Calculated properties

C1 N1 Zr4 [Cmmm], -1% (010) biaxial strain | TM | DOS near EF (about ±0.2 eV): 0.606 states/eV per atom | avg. in-plane stress (+ = tension): -3.880 GPa
Co1 F6 Na1 [R-3], lattice fixed to that of NaIrF6 | DFT (PBEsol) (remark: doubtful: it relaxed to a cell whose proportions differ from the given one's by over 8%) | DOS near EF (about ±0.2 eV): 0.977 states/eV per atom | spin polarisation in the vicinity of the Fermi level: -100 %
Al3 As4 B2 Sb1 [R3m] | DFT-LDA | DOS near EF (about ±0.2 eV): 0.083 states/eV per atom
Zr2N2Te [P63/mmc], at 5 GPa | r2SCAN meta-GGA | DOS near EF (about ±0.2 eV): 0.078 states/eV per atom
ordered K0.5Na0.5GaSi [P4mm] | DFT (PBEsol) (remark: doubtful) | DOS near EF (about ±0.2 eV): 0.140 states/eV per atom
Fe1 Ni1 P1 [P4/nmm] | LAK (remark: doubtful) | DOS near EF (about ±0.2 eV): 0.451 states/eV per atom | spin polarisation in the vicinity of the Fermi level: 7.18 % | highest spin moment of any atom: 2.112 μB
As1 Ge5 Nb3 [C2] | r2SCAN+SOC | DOS near EF (about ±0.2 eV): 0.318 states/eV per atom
BaSrAl4 [Imm2] | r2SCAN+D3(BJ)+SOC | DOS near EF (about ±0.2 eV): 0.126 states/eV per atom